{"compound": "tetragonal Mg3CrRh4", "space_group": "P4/mmm", "method": "r²SCAN", "D(EF) [per eV per atom]": 0.48}
{"compound": "K2ZrI6", "space_group": "R-3", "method": "r2SCAN+rVV10", "heat of formation [eV atom⁻¹]": -1.4}
{"compound": "Sr4CaGe3", "space_group": "I4/mcm", "method": "r²SCAN", "mean atomic volume [Å3/atom]": 32}
{"compound": "SrRhZn4", "space_group": "Pmma", "method": "r²SCAN", "average Bader volume per Sr atom [Å³]": 20.3, "average Bader volume per Rh atom [Å³]": 21.2, "average Bader volume per Zn atom [Å³]": 18.6}